DFT results

| Compound | Case | Functional | Remark | Result |
|---|---|---|---|---|
| In-Ga-Zn oxide (amorphous, 3:1:1 metal atomic ratio) | In atom (with a share of the trapped electrons; neighbours O at 2.14, 2.17, 2.20 and 2.34 Å; nearest metal Ga at 2.73 Å; 1.45 Å from the defect) at an O vacancy (charge 0; the missing O was bonded to 2 In, 1 Ga and 1 Zn; nearest metals In at 1.4 Å, Ga at 1.7 Å, Zn at 2.5 Å, In at 2.5 Å and In at 3.7 Å) | r2SCAN meta-GGA | a learned potential made the glass | change in atomic-sphere s occupancy Δns (same atom, with the defect minus without) 0.14 |
| gaseous SnCl3(OSiH3) | name: trichloro(siloxo)tin | binary-encounter-Bethe (BEB) theory on Hartree-Fock orbitals with an ωB97M-V threshold | not checked against measurements | maximum total electron-impact ionization cross section 16.6 Å²; E(σ_max) for electron-impact ionization 72 eV |
| the reaction CH3CH2CHCH2* → CH3CHCHCH2* + H* on Mo(110) | - | optB88-vdW//rev-vdW-DF2 | the same calculation in rev-vdW-DF2 missed its lab check | Ea from the adsorbed reactant 0.42 eV; ETS − E(gas-phase reactant) -1.35 eV |
| reaction WH(Cp)* → WH* + (Cp)* on W(110) | - | harmonic transition-state theory on RPBE//rev-vdW-DF2 | - | log10 of the forward rate constant in s⁻¹ at 200 °C 1.2; log10 of the forward rate constant in s⁻¹ at 300 °C 3.1; log10 of the forward rate constant in s⁻¹ at 400 °C 4.4; 300 °C reverse rate constant per site at unit coverages, log10(k/s⁻¹) 10.7 |